We ran RPBE on rescaled rev-vdW-DF2 geometries on Pt substituting for one Si atom in the outermost atomic layer of Si-terminated NiSi2(111) (remark: the same calculation in rev-vdW-DF2 missed its lab check on pure metals) and found that its reaction energy ΔE for host + Pt(s) → Pt-substituted host + Si(s) is 0.45 eV and its energy of the impurity at this site relative to the same kind of site 4.6 Å deep (negative means more stable here) is 1.09 eV.
We ran r2SCAN meta-GGA on an H atom (neighbours Zn at 1.66 Å (which has 3 O), Zn at 1.70 Å (3 O); nearest O at 2.62 and 2.67 Å) at an O vacancy holding one H (charge 0; as H on metal; the missing O was bonded to 4 Zn; nearest metals Zn at 1.7 Å, Zn at 2.0 Å, Zn at 2.3 Å, Zn at 2.7 Å and Zn at 3.2 Å) in amorphous gallium zinc oxide with an atomic Ga:Zn ratio of 1:2 (remark: not checked against measurements; a learned potential made the glass; it may ionize in a larger cell; this form is never the stable one in HSE06) and found that its Fermi contact term of the ¹H hyperfine interaction is 5.5 MHz, its smallest-magnitude principal value of the ¹H hyperfine tensor is 4.4 MHz, its ¹H HFCC (intermediate-magnitude principal component) is 4.6 MHz and its ¹H hyperfine interaction along the principal axis of strongest coupling is 7.6 MHz.
When the gas-phase reaction SbCl2(OEt) → SbCl2 + OEt is calculated with PBE0-D3(BJ) (remark: not checked against measurements), the bond dissociation enthalpy at 298 K is 287.0 kJ mol⁻¹ and the ΔrS(298 K, 1 bar) is 186 J/(mol K).
We ran ωB97X-D3(BJ) on gaseous GeMe(CF3) (name: methyl(trifluoromethyl)germanium) and found that its zero-point vibrational energy is 1.343 eV.